Simulation summary

Formula  Method  Remark  log₁₀ of the forward rate constant k_f (s⁻¹) at 200 °C  log₁₀ of the forward rate constant k_f (s⁻¹) at 300 °C  log₁₀ of the forward rate constant k_f (s⁻¹) at 400 °C  log₁₀(k_−1/s⁻¹), reverse step, per site with θ = 1 for each reacting adsorbate, T = 300 °C  log10 of the reactive uptake coefficient per gas-surface collision at T = 300 °C
reaction SiCl3CH3* → SiCl2CH3* + Cl* on Si-terminated ZrSi2(021) (axes c < a < b)  harmonic transition-state theory on r²SCAN+rVV10//rev-vdW-DF2  the same calculation in rev-vdW-DF2 missed its lab check on barriers; DFT didn't follow the whole path  8.1  8.7  9.2  -5.1  -4.1